Computed values

LDA predicts that a 2D sheet of ScInS$_3$ in P2$_1$/m, monoclinic (1-layer) has a hole mass (harmonic mean over directions) of 0.438 m_e.
AM05 predicts that Cu$_3$VSeS$_3$ in R3m, rhombohedral has a hole mass (harmonic mean over directions) of 0.656 m_e and an energy of mixing from Cu3VSe4 and Cu3VS4 in the P-43m structure of -1.978 meV/atom.
WC predicts that PbCd$_3$Se$_2$TeS in Fmm2, orthorhombic has a hole mass (harmonic mean over directions) of 1.678 m_e.
r2SCAN predicts that Na$_4$LiI$_5$ in Immm, orthorhombic has a hole mass (harmonic mean over directions) of 0.823 m_e.
PBEsol gives K$_2$AgBr$_5$ in I4mm, tetragonal (remark: doubtful: the gap is so narrow that the bands may be inverted) a hole mass (harmonic mean over directions) of 0.220 m_e.
PBEsol gives NaSr$_3$PbB$_3$N$_6$ in R$\bar{3}$m, rhombohedral a hole mass (harmonic mean over directions) of 0.741 m_e, a shear modulus (Hill average) of 42.15 GPa, a Young's modulus (Hill average) of 107.5 GPa, a highest zone-centre vibration of the computed cell of 1672 cm⁻¹, a Poisson's ratio (Hill average) of 0.275 and a longitudinal speed of sound in a polycrystal of 5.317 km/s.
vdW-DF2 gives Ra$_4$TeSH$_4$ in Cmmm, orthorhombic (remark: doubtful) a hole mass (harmonic mean over directions) of 2.561 m_e.
PBEsol gives Zn$_2$Sn$_2$P$_3$Sb in P1, triclinic (remark: doubtful: the gap is so narrow that the bands may be inverted) a hole mass (harmonic mean over directions) of 0.077 m_e.
MVS gives Ga2Te5 in Cmc21 a hole mass (harmonic mean over directions) of 0.502 m_e.
r2SCAN predicts that ScInSi2O7 in Imma has a hole mass (harmonic mean over directions) of 1.138 m_e, a shear modulus (Hill average) of 133.9 GPa, a Young's modulus (Hill average) of 343.7 GPa, a Poisson's ratio (Hill average) of 0.283, a longitudinal speed of sound in a polycrystal of 9.155 km/s and a transverse speed of sound in a polycrystal of 5.034 km/s.
GAM predicts that NaAg$_3$ZrSe$_4$ in P$\bar{4}$3m, cubic has a hole mass (harmonic mean over directions) of 0.778 m_e, a shear modulus (Hill average) of 8.57 GPa, a Young's modulus (Hill average) of 22.65 GPa, an elastic constant C11 of 36.81 GPa, an elastic constant C12 of 13.39 GPa and an elastic constant C44 of 6.93 GPa.
MS2 gives rhombohedral TiZrHfS3Se3 in R3 a hole mass (harmonic mean over directions) of 0.279 m_e.
PBEsol+D3(BJ) predicts that LaFCl2 in Cmcm has a hole mass (harmonic mean over directions) of 1.287 m_e.
optB88-vdW predicts that Sn4SeSTe2 in Pm has a hole mass (harmonic mean over directions) of 0.571 m_e and an energy of mixing from Sn2STe and Sn2SeTe in the Pmc21 structure of 0.416 meV/atom.
HSE06 gives NaLi$_3$Au$_4$Br$_8$ in R$\bar{3}$m, rhombohedral a hole mass (harmonic mean over directions) of 1.361 m_e.
r2SCAN+rVV10 gives LuTaO$_4$ in C2/m, monoclinic (remark: doubtful) a hole mass (harmonic mean over directions) of 5.544 m_e.
r2SCAN+D3(BJ) predicts that ScSbSe3 in R3m has a hole mass (harmonic mean over directions) of 0.695 m_e.
rVV10 predicts that SiS$_2$ in P2$_1$/c, monoclinic has a hole mass (harmonic mean over directions) of 1.470 m_e, a shear modulus (Hill average) of 10.60 GPa, a Young's modulus (Hill average) of 27.07 GPa and a Poisson's ratio (Hill average) of 0.277.
EV93 predicts that Mg$_2$HgSe$_2$Te in Cmc2$_1$, orthorhombic has a hole mass (harmonic mean over directions) of 0.483 m_e.
PBEsol predicts that RbLiH$_2$BrCl$_3$ in P1, triclinic (remark: doubtful) has a hole mass (harmonic mean over directions) of 1.861 m_e.
PBEsol gives Cu$_3$AgCd$_2$I$_8$ in C2, monoclinic a hole mass (harmonic mean over directions) of 0.551 m_e and an energy of mixing from Ag2CdI4 and Cu2CdI4 in the I-42m structure of 1.764 meV/atom.
r2SCAN gives CsRbAgAuSSe in P1, triclinic (remark: doubtful: two programs disagree under PBEsol) a hole mass (harmonic mean over directions) of 0.534 m_e.
LDA predicts that Pb$_2$CdS$_3$ in Immm, orthorhombic has a hole mass (harmonic mean over directions) of 0.253 m_e.
PBEsol+U gives Ag$_2$PdCoF$_6$ in P$\bar{1}$, triclinic (remark: doubtful) a hole mass (harmonic mean over directions) of 3.993 m_e.
vdW-DF-cx gives SrTl$_2$O$_2$ in R$\bar{3}$m, rhombohedral (remark: doubtful) a hole mass (harmonic mean over directions) of 0.465 m_e.
rVV10 gives a 2D sheet of Pd$_2$GeO$_6$ in C2/m, monoclinic (layer count 2) a hole mass (harmonic mean over directions) of 2.430 m_e.
r2SCAN+D3(BJ) gives Ac$_2$SiBr$_2$ in P$\bar{3}$m1, trigonal (remark: doubtful) a hole mass (harmonic mean over directions) of 0.675 m_e.
HSE06 gives BeZnCd4Te6 in Cm a hole mass (harmonic mean over directions) of 0.291 m_e and an energy of mixing from BeCd2Te3 and ZnCd2Te3 in the Cmc21 structure of 2.692 meV/atom.
MGGAC gives In$_2$AlGaSe$_6$ in P1, triclinic (remark: doubtful) a hole mass (harmonic mean over directions) of 0.599 m_e.
PBEsol+D3 gives Na2SeS in P63mc a hole mass (harmonic mean over directions) of 0.639 m_e, a highest zone-centre vibration of the computed cell of 348.8 cm⁻¹ and an energy of mixing from NaSe and NaS in the P63/mmc structure of 9.922 meV/atom.
rVV10 gives Ta$_2$Cr$_2$O$_{11}$ in R$\bar{3}$m, rhombohedral (remark: doubtful) a hole mass (harmonic mean over directions) of 2.098 m_e.
HSE06 predicts that Cd$_4$S$_3$Te in Cm, monoclinic (remark: doubtful) has a hole mass (harmonic mean over directions) of 0.378 m_e.